Calculated properties

When Sn5SSe5Te4 in P3m1 ((0001) biaxial strain, ε∥ = +2%, ε⊥ = 0) is calculated with HSE06+D3(BJ), the electronic density of states near the Fermi level (within about 0.4 eV) is 0.124 states/eV per atom.
We ran HSE on Ag2ZnSnS2Te2 in P1 and found that its calculated band gap is 0.0 eV.
When CsLiZnF6 in P-31c is calculated with r²SCAN, the density ρ is 3.608 g/cc, the mean nearest-neighbour distance is 2.019 Å, the unit cell dimension a is 5.176 Å, the unit-cell edge length c is 12.66 Å and the Zn-site bond length averaged over the 6 nearest neighbours is 1.901 Å.
When ZnBe2S3 in Cc is calculated with r²SCAN, the reciprocal of the direction-averaged inverse hole effective mass is 0.482 m0 and the median energy of optical transitions is 7.544 eV.
We ran LDA on Sc2Mn3Fe in P63/mmc and found that its electronic density of states near the Fermi level (within about 0.4 eV) is 1.161 states/eV per atom, its spin polarization near EF is 1.82 % and its maximum local spin moment is 0.727 Bohr magnetons.
We ran PBEsol+D3 on Al4GaSb5 in I-4 and found that its calculated smallest valence-to-conduction band gap at the same k-point is 1.290 eV. In experiments on Al0.8Ga0.2Sb (alloy, F-43m), the band gap is 1.49 eV (300 K, cast ingot, p-type 8.6e17 to 2.8e18 cm-3, optical).
We ran r2SCAN+D3(BJ) on C12H12S4 in C2/m (at a pressure of 4.5 GPa) and found that its calculated smallest valence-to-conduction band gap at the same k-point is 1.900 eV.
When Ta5Nb2 in I4/mmm ((001) in-plane biaxial strain of -3%) is calculated with r²SCAN, the average volume per atom is 18 A^3/atom.